{"formula": "Ba2Sr2As2O", "sg": "I4/mmm, no. 139", "xc": "r2SCAN+SOC", "remark": "The undoped crystal's own electrons and holes change the coefficient by 10 μV/K or more up to 10¹⁸ per cm³ at 900 K, and the second set's often at heavier doping and lower temperature too. Those values hang on the gap, and on giving electrons and holes the same relaxation time. r2SCAN usually makes a gap too narrow. HSE06 gives these bands a gap of 1.07 eV", "undoped electrical conductivity over relaxation time at 600 K [×10¹⁸ per Ω m s]": 0.0012, "undoped electrical conductivity over relaxation time at 900 K [×10¹⁸ per Ω m s]": 0.030}
{"formula": "PrB2O4Cl", "sg": "P-1, no. 2", "case": "absolute temperature 300 K", "xc": "r2SCAN", "cutoff frequency for 50% of the phonon heat transport in 100 nm grains [1/cm]": 175, "cutoff frequency for 90% of the phonon heat transport in 100 nm grains [1/cm]": 796}
{"formula": "Bi3InO6", "sg": "R-3, no. 148", "xc": "r2SCAN", "bismuth phonon band centre [1/cm]": 103, "indium phonon band centre [1/cm]": 170, "oxygen phonon band centre [1/cm]": 340}
{"formula": "PdAuF5", "sg": "P-1, no. 2", "xc": "r2SCAN", "maximum phonon wavenumber [1/cm]": 614, "highest long-wavelength LO phonon frequency ωLO [1/cm]": 614}
{"formula": "Y2MnCrO6", "sg": "P2_1/c, no. 14", "xc": "r2SCAN+U and HSE06", "ε_inf": 4.76, "phonon contribution to the static permittivity": 12.8, "refractive index (RI)": 2.18, "Δn": 0.066, "R (below Eg)": 0.138, "electronic dipole polarizability [Å³ per formula unit]": 14.7}
{"formula": "Cu2MgSiTeSe3", "sg": "Cm, no. 8", "xc": "r2SCAN", "remark": "signs depend on the cell's orientation", "piezoelectric stress constant (e31) [C/m²]": 0.08, "piezoelectric stress constant (e32) [C/m²]": -0.15, "piezoelectric stress constant (e33) [C/m²]": 0.08, "piezoelectric stress constant (e35) [C/m²]": -0.04}
{"formula": "CuMgInTe3", "sg": "Cm, no. 8", "xc": "r2SCAN+rVV10", "mean atomic volume [A^3/atom]": 31.0}
{"formula": "Mg14CdZnO16", "sg": "P4/mmm", "xc": "r2SCAN", "per cent change in a-axis length for a unit-cell volume change of 1 per cent": 0.33, "relative change in cell parameter c (%) for a relative volume change of 1%": 0.34}
{"formula": "Cu3NbSe2S2", "sg": "Cmm2, no. 35", "xc": "r2SCAN", "vibrational free energy at 50 K [meV atom⁻¹]": 34, "vibrational free energy at 100 K [meV atom⁻¹]": 30, "vibrational free energy at 200 K [meV atom⁻¹]": 11, "vibrational free energy at 298 K [meV atom⁻¹]": -18, "vibrational free energy at 600 K [meV atom⁻¹]": -150, "vibrational free energy at 1000 K [meV atom⁻¹]": -384}
{"formula": "BaTi2(P2O7)2", "sg": "C2/c", "xc": "r2SCAN+U and HSE06", "ε_inf": 2.86, "phonon contribution to the static permittivity": 7.02, "refractive index (RI)": 1.69, "Δn": 0.043, "R (below Eg)": 0.066, "electronic dipole polarizability [Å³ per formula unit]": 24.9}
{"formula": "In2SnTe", "sg": "I-42d, no. 122", "case": "p-type conduction", "xc": "HSE06+SOC", "Seebeck coefficient at 600 K and a carrier concentration of 1e+18 cm⁻³ [μV/K]": -22, "Seebeck coefficient at 600 K and a carrier concentration of 1e+19 cm⁻³ [μV/K]": 315, "Seebeck coefficient at 600 K and a carrier concentration of 1e+20 cm⁻³ [μV/K]": 168, "Seebeck coefficient at 600 K and a carrier concentration of 1e+21 cm⁻³ [μV/K]": 64}
{"formula": "La3ZnAlS7", "sg": "P63", "xc": "HSE06", "ε_inf": 5.85, "refractive index (RI)": 2.42, "Δn": 0.081, "R (below Eg)": 0.172, "electronic dipole polarizability [Å³ per formula unit]": 41.3}
{"formula": "K2Mg(CO3)2", "sg": "R-3m", "case": "at 300 K", "xc": "r2SCAN", "cutoff frequency for 50% of the phonon heat transport in 100 nm grains [1/cm]": 83, "cutoff frequency for 90% of the phonon heat transport in 100 nm grains [1/cm]": 221}
{"formula": "C20H20MnN2O8", "sg": "P-1", "xc": "r2SCAN+rVV10", "specific heat capacity at constant volume cV (T = 298 K) [J g⁻¹ K⁻¹]": 1.03}
{"formula": "cubic ZrO2", "sg": "Fm-3m", "xc": "r2SCAN", "ωLO,max [1/cm]": 665, "measured": "zone-centre LO phonon = 680 cm⁻¹ (fluorite)"}
{"formula": "Ta2O5 (tantalum pentoxide)", "sg": "Pmmn, no. 59", "case": "absolute temperature 300 K", "xc": "r2SCAN", "κph [W m⁻¹ K⁻¹]": 11, "lattice thermal conductivity without isotope scattering [W m⁻¹ K⁻¹]": 11, "lattice contribution to the thermal conductivity with 100 nm grains [W m⁻¹ K⁻¹]": 8.7, "phononic thermal diffusivity [mm²/s]": 4.8, "isochoric heat capacity per unit volume [MJ/(m³ K)]": 2.28, "anharmonic linewidth/frequency (heat-capacity-weighted, %)": 2.7, "measured": "Ta2O5 (phase not stated): thermal conductivity = 0.2 W/(m K) (thin film coating, photothermal displacement)"}
{"formula": "BaSrAuSb", "sg": "F-43m", "xc": "r2SCAN+rVV10", "vibrational free energy at 50 K [meV atom⁻¹]": 11, "vibrational free energy at 100 K [meV atom⁻¹]": 1, "vibrational free energy at 200 K [meV atom⁻¹]": -37, "vibrational free energy at 298 K [meV atom⁻¹]": -86, "vibrational free energy at 600 K [meV atom⁻¹]": -283, "vibrational free energy at 1000 K [meV atom⁻¹]": -604}
{"formula": "La2ZnSnS5", "sg": "Cmc21", "xc": "r2SCAN+SOC", "remark": "The undoped crystal's own electrons and holes change the coefficient by 10 μV/K or more up to 10¹⁹ per cm³ at 900 K, and the second set's often at heavier doping and lower temperature too. Those values hang on the gap, and on giving electrons and holes the same relaxation time. r2SCAN usually makes a gap too narrow. HSE06 gives these bands a gap of 1.09 eV", "thermoelectric power of the undoped crystal at 600 K [μV/K]": -30, "thermoelectric power of the undoped crystal at 900 K [μV/K]": -63}
{"formula": "InSnO2F", "sg": "P4mm, no. 99", "xc": "r2SCAN", "remark": "signs depend on the cell's orientation", "nonlinear optical coefficient d33 [pm/V]": -12.6, "nonlinear optical coefficient d31 [pm/V]": -0.45}
{"formula": "Hg3Se2Cl2", "sg": "I2_13, no. 199", "xc": "r2SCAN and r2SCAN+rVV10", "ε_inf": 5.53, "phonon contribution to the static permittivity": 8.63, "refractive index (RI)": 2.35, "Δn": 0.000, "R (below Eg)": 0.163, "electronic dipole polarizability [Å³ per formula unit]": 26.7}
{"formula": "K2SrCdSb2", "sg": "Pmc2_1, no. 26", "case": "mobile electrons", "xc": "HSE06+SOC", "Seebeck coefficient at room temperature and a carrier concentration of 1e+18 cm⁻³ [μV/K]": -242, "Seebeck coefficient at room temperature and a carrier concentration of 1e+19 cm⁻³ [μV/K]": -91, "Seebeck coefficient at room temperature and a carrier concentration of 1e+20 cm⁻³ [μV/K]": -31}
{"formula": "Ca3BN3", "sg": "P4/mmm, no. 123", "xc": "r2SCAN+SOC", "remark": "The undoped crystal's own electrons and holes change the coefficient by 10 μV/K or more up to 10¹⁸ per cm³ at 900 K, and the second set's often at heavier doping and lower temperature too. Those values hang on the gap, and on giving electrons and holes the same relaxation time. r2SCAN usually makes a gap too narrow. HSE06 gives these bands a gap of 1.32 eV", "intrinsic thermopower at 600 K with a scattering rate proportional to the density of states [μV/K]": -696, "intrinsic thermopower at 900 K with a scattering rate proportional to the density of states [μV/K]": -453}
{"formula": "CoBr2·2H2O", "sg": "C2/m, no. 12", "xc": "r2SCAN+U+rVV10", "maximum phonon wavenumber [1/cm]": 3657, "highest long-wavelength LO phonon frequency ωLO [1/cm]": 3657, "DOS-weighted average phonon frequency ωav [1/cm]": 839, "Debye temperature from the mean phonon frequency [K]": 1610, "widest gap in the phonon density of states [1/cm]": 1872, "phonon zero-point energy EZP [meV atom⁻¹]": 156.1}
{"formula": "Li2NiW2O8", "sg": "P-1, no. 2", "xc": "r2SCAN+U", "E above hull [meV atom⁻¹]": 0.0, "mass density [g cm⁻³]": 7.04}